First-principles data

Q: What does vdW-DF2 give for TiTa2W4 (C2/m, No. 12)?
A: The mean density of states in a window of roughly ±0.2 eV centred on E_F is 0.773 states/eV per atom.

Q: What does DFT (r2SCAN) give for Pt4Co2PdNi (Amm2, No. 38)?
A: The mean density of states in a window of roughly ±0.2 eV centred on E_F is 0.924 states/eV per atom, the near-E_F spin polarization is -53.44 % and the maximum site-projected spin moment is 2.285 μ_B.

Task: estimate the DFT (r2SCAN) result for Ta2TiMoSi4 (Pmm2) (+1% uniaxial strain along [010]).
Answer: mean density of states in a window of roughly ±0.2 eV centred on E_F 0.399 states/eV per atom, elastic strain energy 1.055 meV per atom and uniaxial stress (+ tensile, − compressive) 1.958 GPa

Q: What does rMS-RPBEl give for Co4PtNi4 (I4/mmm, No. 139)?
A: The mean density of states in a window of roughly ±0.2 eV centred on E_F is 0.847 states/eV per atom, the near-E_F spin polarization is -62.63 % and the maximum site-projected spin moment is 1.903 μ_B.

Q: What does DFT (r2SCAN) give for CaCePd2As2 (P-3m1, No. 164) (remark: doubtful: the average over energy may be far from the value at the Fermi level itself, and can even change the other way)?
A: The mean density of states in a window of roughly ±0.2 eV centred on E_F is 1.956 states/eV per atom.

Task: estimate the vdW-DF3-opt2 result for RuAl3 (P63/mmc, No. 194) (+2% biaxial strain parallel to (11-20), zero out-of-plane strain).
Answer: mean density of states in a window of roughly ±0.2 eV centred on E_F 0.261 states/eV per atom

Q: What does optB88-vdW give for C3Si7 (Cm)?
A: The mean density of states in a window of roughly ±0.2 eV centred on E_F is 0.103 states/eV per atom.

Q: What does HISS+SOC give for SnAu2SbBi2 (Cm) (remark: doubtful: the k-mesh, or the interpolation on it, may be too coarse)?
A: The mean density of states in a window of roughly ±0.2 eV centred on E_F is 0.284 states/eV per atom.

Task: estimate the MS0 result for Ti2W7 (P-3m1, No. 164).
Answer: mean density of states in a window of roughly ±0.2 eV centred on E_F 0.727 states/eV per atom

Task: estimate the AM05 result for Os4Pt5 (I4/mmm, No. 139).
Answer: mean density of states in a window of roughly ±0.2 eV centred on E_F 0.973 states/eV per atom

Task: estimate the SCAN result for BaRhIrSn2 (P4/nmm) (remark: doubtful: the k-mesh, or the interpolation on it, may be too coarse).
Answer: mean density of states in a window of roughly ±0.2 eV centred on E_F 0.610 states/eV per atom

Task: estimate the hybrid DFT (HSE06) result for LaIrSn2 (Cmcm, No. 63) (constrained to the LaIrGa2 lattice).
Answer: mean density of states in a window of roughly ±0.2 eV centred on E_F 0.327 states/eV per atom

Q: What does DFT (PBEsol) give for V3Cr3Ge2 (R32) (+0.8% biaxial strain in the (0001) plane)?
A: The mean density of states in a window of roughly ±0.2 eV centred on E_F is 0.493 states/eV per atom, the elastic strain energy is 2.039 meV per atom and the average in-plane stress (tensile positive) is 3.297 GPa.

Task: estimate the hybrid DFT (HSE06) result for GdSnO (P4/nmm).
Answer: mean density of states in a window of roughly ±0.2 eV centred on E_F 0.163 states/eV per atom, near-E_F spin polarization 1.00 % and maximum site-projected spin moment 6.861 μ_B

Task: estimate the BLYP result for A15 V3Au (uniaxial strain ε = +2% along [110]).
Answer: mean density of states in a window of roughly ±0.2 eV centred on E_F 1.777 states/eV per atom

Q: What does OFR2 give for Ta2Ni3 (P4/nmm, No. 129) (+1% biaxial strain parallel to (001), zero out-of-plane strain)?
A: The mean density of states in a window of roughly ±0.2 eV centred on E_F is 0.483 states/eV per atom.

Task: estimate the hybrid DFT (HSE06) result for FeAuSb4 (P2/m, No. 10).
Answer: mean density of states in a window of roughly ±0.2 eV centred on E_F 0.230 states/eV per atom

Task: estimate the hybrid DFT (HSE06) result for La4AsPTe2 (Pmm2, No. 25) (ε_biax = -1% in the (001) plane).
Answer: mean density of states in a window of roughly ±0.2 eV centred on E_F 0.274 states/eV per atom, elastic strain energy 2.492 meV per atom and average in-plane stress (tensile positive) -1.288 GPa

Task: estimate the DFT (r2SCAN) result for CoTi3Cu4 (P4mm, No. 99).
Answer: mean density of states in a window of roughly ±0.2 eV centred on E_F 0.955 states/eV per atom

Q: What does r2SCAN+SOC give for Nb6ZnBi2 (P-62m, No. 189)?
A: The mean density of states in a window of roughly ±0.2 eV centred on E_F is 0.615 states/eV per atom.

Task: estimate the HSEsol+SOC result for NiAs-type AlAs (P63/mmc) (-1% uniaxial strain along [0001]).
Answer: mean density of states in a window of roughly ±0.2 eV centred on E_F 0.126 states/eV per atom, elastic strain energy 0.551 meV per atom and uniaxial stress (+ tensile, − compressive) -1.282 GPa

Q: What does DFT (PBEsol) give for TmMg3 (Pm-3m, No. 221)?
A: The mean density of states in a window of roughly ±0.2 eV centred on E_F is 3.219 states/eV per atom, the avg. Fermi velocity v_F is 1.340 10⁵ m/s, the near-E_F spin polarization is -76.66 % and the maximum site-projected spin moment is 1.270 μ_B.

Task: estimate the DFT-LDA result for AuMnS2 (P2/c, No. 13).
Answer: mean density of states in a window of roughly ±0.2 eV centred on E_F 0.377 states/eV per atom, near-E_F spin polarization -80.55 % and maximum site-projected spin moment 1.929 μ_B

Task: estimate the DFT (PBEsol) result for BaMgAg2Al (I-4m2, No. 119) (uniaxial strain ε = +1% along [110]).
Answer: mean density of states in a window of roughly ±0.2 eV centred on E_F 0.567 states/eV per atom, elastic strain energy 0.242 meV per atom and uniaxial stress (+ tensile, − compressive) 0.313 GPa

Q: What does SCAN give for Nb2CSb MAX phase?
A: The mean density of states in a window of roughly ±0.2 eV centred on E_F is 0.512 states/eV per atom.

Q: What does vdW-DF2 give for Zr2V2C3N (R-3m, No. 166) (constrained to the Ti2V2C3N lattice)?
A: The mean density of states in a window of roughly ±0.2 eV centred on E_F is 0.435 states/eV per atom.

Q: What does MGGAC give for Mn2S3 (R-3c)?
A: The mean density of states in a window of roughly ±0.2 eV centred on E_F is 0.492 states/eV per atom and the maximum site-projected spin moment is 3.091 μ_B.

Q: What does hybrid DFT (HSE06) give for Sc3Ni2Hg (P4/mmm, No. 123)?
A: The mean density of states in a window of roughly ±0.2 eV centred on E_F is 0.532 states/eV per atom.

Task: estimate the rMS-RPBEl result for YPt2Si (P63/mmc, No. 194).
Answer: mean density of states in a window of roughly ±0.2 eV centred on E_F 0.402 states/eV per atom

Q: What does optB88-vdW give for FeZr2Ga2 (P4/mbm, No. 127) (constrained to the FeTi2Ga2 lattice)?
A: The mean density of states in a window of roughly ±0.2 eV centred on E_F is 0.472 states/eV per atom, the near-E_F spin polarization is -9.45 % and the maximum site-projected spin moment is 0.931 μ_B.

Task: estimate the DFT (PBEsol) result for CoNiAs (P4/nmm, No. 129).
Answer: mean density of states in a window of roughly ±0.2 eV centred on E_F 0.338 states/eV per atom

Q: What does DFT (r2SCAN) give for Mg3Y4Ag (P4/mmm, No. 123)?
A: The mean density of states in a window of roughly ±0.2 eV centred on E_F is 0.976 states/eV per atom.